Calculated properties

crystal  symmetry  method  remark  spin polarisation of the current along its most favourable direction [%]  maximal altermagnetic spin-splitting energy [eV]  mean altermagnetic band splitting [eV]
Y$_{3}$VO$_{6}$  R-3, No. 148  r2SCAN+U  not an altermagnet  0.00  0.00  0.000
Mn$_{7}$Fe  Fm-3m, No. 225  r2SCAN  not an altermagnet  0.00  0.00  0.000
SrV$_{4}$O$_{8}$  C2/m, No. 12  r2SCAN+U  not an altermagnet  0.00  0.00  0.000
ThCu$_{5}$Hg  Pnma, No. 62  r2SCAN  not an altermagnet  0.00  0.00  0.000
α-manganese(II) molybdate  -  r2SCAN+U  not an altermagnet  0.00  0.00  0.000
B2 CoGa  Pm-3m, No. 221  r2SCAN  not an altermagnet  0.00  0.00  0.000
GeV$_{4}$Se$_{4}$S$_{4}$  F-43m, No. 216  r2SCAN  not an altermagnet  0.00  0.00  0.000
ε-Fe$_{5}$Al$_{8}$  -  r2SCAN  not an altermagnet  0.00  0.00  0.000